At the r²SCAN+rVV10 level, KSn2I6 [C2/m, No. 12] shows an average QTAIM atomic volume of K of 23.6 Å^3, an average QTAIM atomic volume of Sn of 26.0 Å^3 and an average QTAIM atomic volume of I of 52.4 Å^3.

At the r²SCAN+rVV10 level, KSbBr6 [P4_2/m, No. 84] shows a K 3p electron count per atom (filled states) of 6.0, a DOS-weighted average of E − E_VBM over occupied K 3p states of -11.73 eV, a Sb 5s electron count per atom (filled states) of 1.4, a DOS-weighted average of E − E_VBM over occupied Sb 5s states of -9.68 eV, a Sb 5p electron count per atom (filled states) of 2.4 and a Br 4p electron count per atom (filled states) of 5.3.

At the DFT (r2SCAN) level, Ce3Cu4Sn4 [Immm] shows a volume dependence of the magnetic moment, ∂ln m/∂ln V of 0.53 and a hydrostatic bulk modulus of 75.8 GPa.

At the DFT (r2SCAN) level, V12W3Mo [P4/mmm] shows a density of states at the Fermi energy including spin-orbit interaction of 1.19 per eV per atom.